crystal & symmetry & system & theory & remark & result \\
\hline
SnCuAu2 & R3m & (10-10) plane strained biaxially by -1% & DFT (PBEsol) & doubtful & energy relative to the unstrained cell 1.189 meV/atom \\
VBaSbO6 & P312 & - & DFT (r2SCAN) & - & density 5.044 g/cm³; mean distance to the nearest neighbour 1.987 Å; lattice constant a 5.197 Å; lattice constant c 5.714 Å; mean distance from the Sb site to its 6 nearest neighbours 1.983 Å \\